First-principles data

According to DFT (PBEsol), Li₈SF₆ [R-3, rhombohedral] (remark: doubtful) has a hole mass (harmonic mean over directions) of 5.822 m_e.

According to r2SCAN meta-GGA, Cd₃Be₃SeTe₅ [P3m1, trigonal] has a hole mass (harmonic mean over directions) of 0.388 m_e, a shear modulus (Hill average) of 21.31 GPa, a Young's modulus (Hill average) of 55.81 GPa, an elastic constant C11 of 74.39 GPa and an elastic constant C12 of 32.12 GPa.

According to AM05, CsH₃Cd₂S₂O₁₀ [C2/m, monoclinic] has a hole mass (harmonic mean over directions) of 2.422 m_e.

At the LMBJ level, CdZnTe₂ [P-4m2, tetragonal] shows a hole mass (harmonic mean over directions) of 0.330 m_e.